Simulation summary

The (111) surface of CaY2Te4 (P2/m) was studied in r2SCAN+rVV10, where its surface energy per unit area equals 0.47 J/m².

A neutral N vacancy in Ca2PtN2 (C2/m) (N-rich) was studied in r2SCAN+rVV10, where its formation enthalpy equals 1.90 eV.